Calculated properties

formula	symmetry	case	theory	remark	surface energy [J/m2]	lab value
L10 CoPt	P4/mmm	(110) surface, 9.5 Å film	WC	doubtful: it includes the strain energy of another functional's geometry	2.54	-
InGaAlP3	P3m1	(11-20) surface, 4.0 Å film	DFT-PBEsol	-	0.65	-
ordered ZnSe0.5Te0.5 (11-20) surface	P3m1	8.2 Å slab	PET-OMAD-S (machine-learned potential)	-	0.26	-
LiPt (11-20) surface	P-6m2	4.1 Å slab	DFT (LDA)	-	2.13	-
CsPbBr3 (010) surface	Pnma	9.0 Å slab	DFT (LDA)	-	0.26	-
MgSiO3 (100) surface	C2/m	18.5 Å slab	vdW-DF	doubtful: it includes the strain energy of another functional's geometry	0.41	-
LaCu2Ge2	I4/mmm	(100) surface, 8.5 Å film	PET-OMat-S (machine-learned potential)	-	1.21	-
zinc-blende CdSe (110) surface	-	10.8 Å slab	PET-OMAD-S (machine-learned potential)	-	0.34	-
Nb3TiO8 (010) surface	Cmmm	3.5 Å slab	DFT (r2SCAN)	-	1.23	-
TiNbCu2	P4mm	(110) surface, 6.6 Å film	DFT-PBEsol	-	2.19	-
Co2CrSi (110) surface	Fm-3m	8.0 Å slab	DFT-PBE	-	2.19	-
Bi3SbSe2Te4	Cm	(010) surface, 6.4 Å film	PET-MAD-S 1.6 (machine-learned potential)	-	0.34	-
B2 TiOs (110) surface	Pm-3m	6.5 Å slab	PET-OMAD-S (machine-learned potential)	-	2.96	-
W2MoSi6	C222	(001) surface, 6.6 Å film	PET-OMat-S (machine-learned potential)	-	1.81	-
KAlF4 (100) surface	I-4m2	18.3 Å slab	r2SCAN+rVV10	-	0.30	-
WAl5 (10-10) surface	P6322	8.4 Å slab	DFT-PBE	doubtful: it includes the strain energy of another functional's geometry	2.04	-
SiO2 (010) surface	Pna21	7.1 Å slab	DFT-PBEsol	-	2.02	SiO2 (phase not stated): mean surface energy 0.287 J/m² (surface free energy in vacuo)
GaAlN2	P3m1	(11-20) surface, 6.3 Å film	SevenNet-l3i5 (machine-learned potential)	-	1.88	-
Cu (111) surface	Fm-3m	6.2 Å slab	PW91	doubtful: it includes the strain energy of another functional's geometry	1.32	Cu (Fm-3m): mean surface energy 1.72 J/m² (polycrystal)
WGeSi (110) surface	Cmcm	12.1 Å slab	DFT-PBEsol	doubtful: it includes the strain energy of another functional's geometry	2.18	-
Ta2CN (100) surface	Imm2	7.4 Å slab	DFT-PBEsol	-	3.14	-
TaMo	Pm-3m	(110) surface, 13.6 Å film	DFT-PBE	doubtful: it includes the strain energy of another functional's geometry	2.68	-
PtPdSi (10-10) surface	P-62m	5.6 Å slab	PET-OMat-S (machine-learned potential)	-	1.52	-
VW2Si6	Immm	(110) surface, 8.8 Å film	DFT (r2SCAN)	doubtful: it includes the strain energy of another functional's geometry	2.37	-
CsCl-type TiRu (110) surface	-	6.5 Å slab	DFT (LDA)	doubtful: it includes the strain energy of another functional's geometry	3.04	-
ZnSiN2	P3m1	(11-20) surface, 9.2 Å film	DFT-PBE	-	0.87	-
HfNiGeSi (010) surface	P21/m	7.3 Å slab	PET-OMat-S (machine-learned potential)	-	1.50	-
Cs2SnI6 double perovskite (111) surface	-	13.3 Å slab	DFT (r2SCAN)	doubtful: it includes the strain energy of another functional's geometry	0.06	-
B1 HfN (001) surface	-	6.7 Å slab	DFT-PBE	doubtful: it includes the strain energy of another functional's geometry	1.46	-
In2S3 (0001) surface	R-3c	5.9 Å slab	DFT (LDA)	doubtful: it includes the strain energy of another functional's geometry	0.43	-
FePt2Ni	P4/mmm	(110) surface, 5.8 Å film	PET-OMat-S (machine-learned potential)	-	2.14	-
Sc2GaN3 (10-10) surface	P-3m1	5.4 Å slab	DFT-PBEsol	-	2.16	-